DFT results

A Ga atom (bonded to 4 O; 3.63 Å from the defect) at interstitial H (charge -1; as H on metal; nearest metals Ga at 1.6 Å, Zn at 3.1 Å, Zn at 3.2 Å, Ga at 3.2 Å and Zn at 3.3 Å) in reduced-density amorphous InGaZnO4 (ρ = 5.24 g cm⁻³) was studied in LAK on r2SCAN geometries (remark: such values missed their lab check; a learned potential made the glass; usually not the lowest form at this charge), where its C_Q (e²qQ/h) of ⁷¹Ga equals 18.0 MHz.

An F atom (in FN; bonded to N; accepting an H bond from O) of reacted NF3 (split into FNO (with O from the slab, with no bond to the surface) and 2 × F (on Si)) on amorphous SiO2 with 4.1 OH per nm² (coverage 0.69 per nm²) was studied in r2SCAN on r2SCAN+rVV10 geometries (remark: one small patch, and a learned potential made the glass; the surface is metastable, as it has a lower form; other products may be lower; less sure, as electrons probably drifted into a level that the hole pulls down), where its atoms-in-molecules (AIM) charge on F with the core vacancy present and its charge counted equals 0.09 e and its ΔN_Bader of the adsorbate (core-hole state minus ground state, overestimates charge transfer) equals 0.29.